Computed values

## non-crystalline In–Ga–Zn oxide with [In]:[Ga]:[Zn] = 1:3:2, Zn atom (bonded to 4 O; 2.86 Å from the defect) at an O vacancy holding two H (charge +2; as one H on metal and a hydroxyl; the missing O was bonded to 2 Ga and 1 Zn; nearest metals Ga at 1.9 Å, Ga at 2.0 Å, Zn at 2.9 Å, Ga at 3.3 Å and Ga at 3.3 Å)
LAK on r2SCAN geometries results
remark: such values missed their lab check; a learned potential made the glass
⁶⁷Zn quadrupole coupling constant (C_Q): 34.5 MHz

## amorphous InGaZnO4 (cooled at 270 K/ps), Zn atom (neighbours O at 1.93, 1.94, 1.98 and 2.02 Å; nearest metal In at 2.93 Å; 3.76 Å from the defect) at an O vacancy (charge +2; the missing O was bonded to 2 In and 2 Zn; nearest metals Zn at 1.6 Å, Zn at 1.9 Å, In at 2.5 Å, In at 2.6 Å and Ga at 3.0 Å)
r2SCAN results
remark: such values missed their lab check; a learned potential made the glass; includes a lasting rearrangement of the glass
⁶⁷Zn quadrupole coupling constant (C_Q): 25.2 MHz
EFG asymmetry parameter η: 0.26

## amorphous In-Ga-Zn oxide (In:Ga:Zn = 5:1:6), Zn atom (bonded to 4 O; 2.76 Å from the defect) at an O vacancy holding one H (charge +1; as H on metal; the missing O was bonded to 2 In and 2 Zn; nearest metals Zn at 2.0 Å, In at 2.3 Å, Zn at 2.4 Å, In at 2.5 Å and Zn at 2.9 Å)
r2SCAN results
remark: such values missed their lab check; a learned potential made the glass
⁶⁷Zn quadrupole coupling constant (C_Q): 26.5 MHz
EFG asymmetry parameter η: 0.49

## non-crystalline In–Ga–Zn oxide with [In]:[Ga]:[Zn] = 2:1:1, Zn atom (bonded to 4 O at 1.89 to 2.16 Å), quenched structure 1, no defects
r2SCAN results
remark: such values missed their lab check; a learned potential made the glass
⁶⁷Zn quadrupole coupling constant (C_Q): 48.0 MHz
EFG asymmetry parameter η: 0.17

## non-crystalline In–Ga–Zn oxide with [In]:[Ga]:[Zn] = 4:2:3, Zn atom (bonded to 5 O; 3.94 Å from the defect) at an O vacancy holding one H (charge -1; as H on metal; the missing O was bonded to 1 In, 1 Ga and 2 Zn; nearest metals Zn at 1.6 Å, In at 2.0 Å, In at 2.2 Å, Zn at 2.3 Å and Ga at 3.0 Å)
HSE06 on r2SCAN geometries results
remark: such values missed their lab check; a learned potential made the glass; it may ionize in a larger cell; metals trap two of the electrons, and in HSE06 such forms are almost never as stable as charge +1
⁶⁷Zn quadrupole coupling constant (C_Q): 13.5 MHz

## non-crystalline In–Ga–Zn oxide with [In]:[Ga]:[Zn] = 2:1:2, Zn atom (bonded to 4 O at 1.94 to 2.08 Å) (the higher in coupling of 2 such), quenched structure 1, no defects
r2SCAN with semicore states results
remark: such values missed their lab check; a learned potential made the glass
⁶⁷Zn quadrupole coupling constant (C_Q): 29.6 MHz

## amorphous In-Ga-Zn oxide (In:Ga:Zn = 1:1:4), Zn atom (bonded to 4 O; 2.46 Å from the defect) at interstitial H (charge -1; as H on metal; nearest metals Ga at 1.5 Å, Ga at 2.3 Å, Zn at 2.5 Å, Zn at 3.0 Å and Ga at 3.1 Å)
LAK on r2SCAN geometries results
remark: such values missed their lab check; a learned potential made the glass; usually not the lowest form at this charge
⁶⁷Zn quadrupole coupling constant (C_Q): -23.0 MHz

## amorphous gallium zinc oxide with an atomic Ga:Zn ratio of 1:5, Zn atom (bonded to 4 O at 1.94 to 2.02 Å), quenched structure 1, no defects
r2SCAN results
remark: such values missed their lab check; a learned potential made the glass
⁶⁷Zn quadrupole coupling constant (C_Q): -13.0 MHz
EFG asymmetry parameter η: 0.87

## amorphous indium zinc oxide with an atomic In:Zn ratio of 1:3, Zn atom (bonded to 4 O; 3.76 Å from the defect) at interstitial H (charge +1; as a hydroxyl; nearest metals Zn at 2.4 Å, Zn at 2.4 Å, Zn at 2.4 Å, In at 2.5 Å and In at 2.7 Å)
r2SCAN results
remark: such values missed their lab check; a learned potential made the glass
⁶⁷Zn quadrupole coupling constant (C_Q): -17.5 MHz
EFG asymmetry parameter η: 0.46

## non-crystalline In–Ga–Zn oxide with [In]:[Ga]:[Zn] = 1:3:6, Zn atom (bonded to 4 O; 2.61 Å from the defect) at an O vacancy holding one H (charge -1; as H on metal; the missing O was bonded to 1 Ga and 2 Zn; nearest metals Ga at 1.5 Å, Zn at 1.7 Å, Zn at 1.8 Å, Zn at 2.7 Å and Ga at 3.3 Å)
LAK on r2SCAN geometries results
remark: such values missed their lab check; a learned potential made the glass; metals trap two of the electrons, and in HSE06 such forms are almost never as stable as charge +1
⁶⁷Zn quadrupole coupling constant (C_Q): 28.7 MHz

## non-crystalline In–Ga–Zn oxide with [In]:[Ga]:[Zn] = 5:1:3, Zn atom (bonded to 5 O; 3.97 Å from the defect) at an O vacancy holding one H (charge +1; as H on metal; the missing O was bonded to 1 Ga and 2 Zn; nearest metals Ga at 1.9 Å, Zn at 2.0 Å, Zn at 2.3 Å, In at 3.0 Å and Ga at 3.4 Å)
LAK on r2SCAN geometries results
remark: such values missed their lab check; a learned potential made the glass
⁶⁷Zn quadrupole coupling constant (C_Q): 19.5 MHz

## non-crystalline In–Ga–Zn oxide with [In]:[Ga]:[Zn] = 1:1:2, Zn atom (bonded to 4 O; to 5 O without the defect; 2.23 Å from the defect) at interstitial H (charge +1; as a hydroxyl; nearest metals Zn at 2.2 Å, Zn at 2.4 Å, Zn at 2.5 Å, Ga at 2.5 Å and In at 2.7 Å)
HSE06 on r2SCAN geometries results
remark: such values missed their lab check; a learned potential made the glass; the sign means little, as η is near 1
⁶⁷Zn quadrupole coupling constant (C_Q): -24.0 MHz